GaN, P<sub>N</sub>-Be<sub>i</sub> complex, charge +1, spin 1/2, about Cs symmetry, nucleus: Ga with 3 N at 1.92 Å and 1 P at 2.24 Å, 4.3 Å from the atom with the most spin
functional: r²SCAN on HSE06 geometries
remark: this charge is never the stable one
C<sub>Q</sub>(⁶⁹Ga): 23.6 MHz
spin-up minus spin-down electron count in the atom's Voronoi cell: 0.025 electrons